Calculated properties

We ran HSE06@PBE on In₂AlN₃ (space group P3̄m1) and found that its theoretical band gap is 1.90 eV.